SnSSe (S-Sn-Se from the bottom) on HfSe2 bilayer as its top layer slides from the AbC AcB into the AbC BaC stacking, anion positions in capital letters, lowest plane first, strained to remove the lattice mismatch; DFT-LDA (remark: not checked against measurements); a 3.685 angstrom
otherwise uncovered (110) surface of InP, reaction AsH2* + H* → AsH* + H2(g) (elimination from an adsorbed fragment; the group's H leaves with the other site's H, and its As atom bonds to that site) at two bonded surface atoms (In-AsH2 and P-H), surface cell area 1.47 nm²; r2SCAN+rVV10 (remark: the surface rearranged as it relaxed); difference in zero-point energy between the separated products and the reactant state (products minus reactant) -0.13 eV
amorphous In-Ga-O with In:Ga = 1:1, Ga atom (with a share of the trapped electrons; neighbours O at 1.87, 1.95 and 1.96 Å; nearest metal In at 3.06 Å; 1.57 Å from the defect) at an O vacancy (charge 0; the missing O was bonded to 3 In and 1 Ga; nearest metals Ga at 1.6 Å, In at 2.1 Å, In at 2.3 Å, In at 2.6 Å and In at 3.2 Å); r²SCAN (remark: such values missed their lab check; a learned potential made the glass; the sign means little, as η is near 1); ⁷¹Ga C_Q 11.2 MHz; asymmetry ηQ of the quadrupole coupling tensor 0.90
4H-silicon carbide (No. 186), vanadium incorporated on the silicon sublattice paired with hydrogen in an interstitial position, most stable configuration of each charge state; r²SCAN (remark: not checked against measurements); charge-state transition level (2+/1+) referenced to the VBM 0.55 eV; pressure coefficient of the (+2/+1) transition level relative to the valence band maximum 2 meV/GPa; shift per unit pressure of the (+2/+1) trap depth measured from the conduction band edge, EC − ET 0 meV/GPa
a-ZrO2/a-Al2O3 stack, Zr atom (bonded to 6 O at 2.04 to 2.31 Å; 2.5 Å from the defect's centre; 4.1 Å into the amorphous ZrO2 from the interface) at an O vacancy (charge +2; 5.6 Å into the amorphous ZrO2 from the interface) in a stack; r2SCAN ΔSCF on HSE06 geometries (remark: atoms' shifts narrowly missed their lab check; one small model of the interface; includes a wider rearrangement of the stack); change in the same atom's Zr 3d binding energy on introducing the defect 0.16 eV
amorphous Ga-Zn-O with Ga:Zn = 2:1, Ga atom (with a share of the trapped electrons; neighbours O at 1.89, 1.91 and 1.94 Å; nearest metal Ga at 2.72 Å; 1.71 Å from the defect) at an O vacancy (charge 0; the missing O was bonded to 2 Ga and 1 Zn; nearest metals Ga at 1.5 Å, Ga at 1.7 Å, Zn at 2.6 Å, Zn at 3.2 Å and Ga at 3.6 Å); HSE06 on r2SCAN geometries (remark: such values missed their lab check; a learned potential made the glass; the sign means little, as η is near 1); ⁷¹Ga C_Q 17.4 MHz; asymmetry ηQ of the quadrupole coupling tensor 0.84
rutile germania (No. 136), gallium-gallium pair (Ga_{Ge}–Ga_{Ge}), charge 0, spin 1, about Cs symmetry, nucleus: Ga with 6 O at 1.87 to 2.08 Å, part of the defect, 2.04 Å from the atom with the most spin; r2SCAN on HSE06 geometries; e²qQ/h for ⁶⁹Ga 16.8 MHz; net spin within the atom's Voronoi cell -0.011 electrons
shorted capacitor of polar (Pca21) ZrO2 (001) on Ti-ended TiN(111) and under Mo(110), 8 cation planes thick, rock-salt TiN and bcc Mo strained to fit the film, abrupt single-domain model, polarization counted from cubic fluorite, polarized toward the top interface, at the interface that the polarization points away from; r2SCAN+rVV10 (remark: not checked against measurements); interfacial O–Ti contact density (O in the film, Ti in the electrode) 22.5 per nm²; shortest contact distance between film O and electrode Ti atoms 2.08 angstrom; average O(film)–Ti(electrode) contact distance 2.15 angstrom; interfacial Zr–Ti contact density (Zr in the film, Ti in the electrode) 25.0 per nm²; shortest contact distance between film Zr and electrode Ti atoms 2.94 angstrom; average Zr(film)–Ti(electrode) contact distance 3.46 angstrom
alpha-aluminum oxide, hafnium-yttrium pair (Hf_{Al}–Y_{Al}), 0 charge state, S = 1/2, symmetry close to C3; r2SCAN on HSE06 geometries; total spin population on the Al atoms 0.02 electrons; total spin population on the Hf atoms 0.51 electrons; total spin population on the O atoms 0.30 electrons; total spin population on the Y atoms 0.17 electrons
hafnium mononitride (No. 225), free-standing [100] NW (diameter 0.62 nm), 12-atom Hf6N6 repeat unit; r²SCAN; density of states at the Fermi level 0.433 states/(eV atom)
zinc(II) oxide, aluminum incorporated on the zinc sublattice (Al_{Zn}), charge +1, C3v symmetry, local vibrational mode: the highest of 5, 2-fold degenerate; r²SCAN; kinetic energy distribution (KED) fraction for the Al atom in the defect 0.40; highest single-atom kinetic energy fraction of the mode among 3 O neighbors at 1.79 Å from the defect Al atom 0.19; KE(O)/KE(mode) for O at 1.79 Å from defect Al (2nd highest ratio of 3 such atoms) 0.18; fractional contribution to the mode's kinetic energy from the 3rd largest contributor of 3 oxygen atoms 1.79 Å from the defect's aluminum 0.18
amorphous In-Ga-Zn oxide (In:Ga:Zn = 10:1:1), O atom (bonded to 4 In; 3.36 Å from the defect) at an O vacancy holding two H (charge +2; as one H on metal and a hydroxyl; the missing O was bonded to 2 Ga and 1 Zn; nearest metals Ga at 1.8 Å, Zn at 1.9 Å, Ga at 2.8 Å, Ga at 3.2 Å and In at 3.5 Å); HSE06 on r2SCAN geometries (remark: such values missed their lab check; a learned potential made the glass; the sign means little, as η is near 1); electric quadrupole coupling constant C_Q of the O-17 nucleus 1.79 MHz
ZrB2 (P6/mmm), added Cu atom, having taken the site of one B, which it pushed off; r²SCAN; Cu magnetic moment 0 μ_B; Ω_rel 21.2 Å3; minimum Cu-B distance 2.00 angstrom
SiHCl2 on silicon-terminated CoSi2(111) with a pre-existing 1,4-diisopropyl-1,4-diazabutadiene (iPr-DAD) coverage of 0.7 per nm², 1.49 nm² cell, iPr-dad: 1,4-diisopropyl-1,4-diazabutadiene; RPBE//rev-vdW-DF2 (remark: the same calculation in rev-vdW-DF2 missed its lab check on clean surfaces); formation energy referenced to gas-phase HCl, SiH4 and H2 -1.86 eV
amorphous mixed oxide of indium, gallium and zinc in the atomic proportions 2:1:3, Ga atom (bonded to 4 O at 1.78 to 1.92 Å), quenched structure 7, no defects; r2SCAN with semicore states (remark: such values missed their lab check; a learned potential made the glass); ⁷¹Ga C_Q 20.2 MHz
the aqueous reaction HF + W(O)2(OH)(NHW(O)2(OH)) → W(O)2(OH)(NH2) + W(O)2F(OH), undissociated molecules at 1 mol/L in pure water, no explicit solvent; LC-ωPBE-D3(BJ)/SMD//B3LYP-D4 (remark: checked against only a few measurements; the continuum hydrates HF too weakly); ΔG at 25 °C -65.6 kJ/mol